Calculated properties

CsAgBr2 [P4/nmm]
functional: DSH+SOC
calculated band gap Eg: 4.8 eV

ZrNiCuAl [F-43m], +1.5% biaxial strain in the (001) plane
functional: MS-PBEl
calculated band gap Eg: 0.0 eV

NbO (niobium monoxide) [Pm-3m], +0.5% [111] uniaxial strain
functional: OFR2
calculated band gap Eg: 0.0 eV
expt.: unstrained NbO (NaCl type, Pm-3m): band gap = 0 eV (a metal, no gap)

Al3 Ga1 P3 Sb1 [Amm2], constrained to the GaAl3P3As lattice
functional: N12-SX
calculated band gap Eg: 0.9 eV

Bi1 Ge1 Te2 [R-3m]
functional: HISS
calculated band gap Eg: 0.0 eV

CeHCl2 [P63/mmc]
functional: rVV10
calculated band gap Eg: 0.0 eV

FrCs2I3Cl6 [C2/m]
functional: HSE06 hybrid DFT
calculated band gap Eg: 3.3 eV

Lu1 O6 Sc2 Sn3 [C2/m]
functional: HSE06 hybrid DFT
calculated band gap Eg: 0.0 eV

Cs2TiF4Cl2 [C2/m], -1.6% biaxial strain in the (001) plane
functional: DSH
calculated band gap Eg: 8.0 eV

Cs1 K1 Te1 [P42/mmc]
functional: SG4
calculated band gap Eg: 1.8 eV

O6 Sb1 Sc1 Sr2 [I4/m], +0.8% (110) biaxial strain
functional: DD-r2SCANH
calculated band gap Eg: 6.8 eV

C1 Cr2 Sn1 [P63/mmc]
functional: HSE06 hybrid DFT
calculated band gap Eg: 0.0 eV

Ag3 Al1 In2 Pd3 Pt3 [Cmm2]
functional: HSE06 hybrid DFT
calculated band gap Eg: 0.0 eV

Nb2 Ti1 [Fd-3m], constrained to the TiW2 lattice
functional: HISS
calculated band gap Eg: 0.0 eV

Cd1 P3 Sb1 Si2 Zn1 [P1], at 6 GPa
functional: HSE06 hybrid DFT
calculated band gap Eg: 1.5 eV

Cd1 S1 Se4 Zn4 [R3m]
functional: GW (G0W0 from PBE)
calculated band gap Eg: 1.8 eV

WPt2Ni [I4/mmm], on the lattice of WRu2Ni
functional: DFT (PBEsol)
calculated band gap Eg: 0.0 eV

Ca1 In2 O6 Sn1 [R3], at 9 GPa
functional: r2SCAN meta-GGA
calculated band gap Eg: 2.7 eV

Li1 Pd3 Pt2 [P4/mmm]
functional: HSE06 hybrid DFT
calculated band gap Eg: 0.0 eV

Cu1 P1 Pt1 S2 [Cmc21]
functional: HISS+SOC
calculated band gap Eg: 1.1 eV

CrIr2 [C2/m]
functional: HISS
calculated band gap Eg: 0.0 eV

Ag1 Li1 O2 [C2/m]
functional: MS-PBEl
calculated band gap Eg: 1.0 eV

Ag1 In1 Pd1 Sc1 [I-4m2], constrained to the ScIrPdIn lattice
functional: r2SCAN+rVV10
calculated band gap Eg: 0.0 eV

Ti3PbB [Pm-3m]
functional: r2SCAN meta-GGA
calculated band gap Eg: 0.0 eV

O4 Pb1 Si1 [P-421m]
functional: GW (G0W0 from HSE06)
calculated band gap Eg: 1.8 eV

C1 N1 Nb2 Ta2 [P3m1], +1% (11-20) biaxial strain
functional: HSE12s+SOC
calculated band gap Eg: 0.0 eV

Al2 Li2 Se3 Te1 [C2]
functional: AM05
calculated band gap Eg: 2.7 eV

Al4 Ga1 N3 P2 [C2]
functional: PBEsol+D3(BJ)
calculated band gap Eg: 1.4 eV

Ge3 In4 P4 Si1 [Cm]
functional: DFT (PBEsol)
calculated band gap Eg: 0.2 eV

Ga1 Li1 Mg2 S4 [I-42m]
functional: r2SCAN+rVV10+SOC
calculated band gap Eg: 3.8 eV

Ca3 N1 Sb1 [P63/mmc]
functional: DFT (PBEsol)
calculated band gap Eg: 0.6 eV

NaLiHgF6 [P312]
functional: DFT (PBEsol)
calculated band gap Eg: 0.0 eV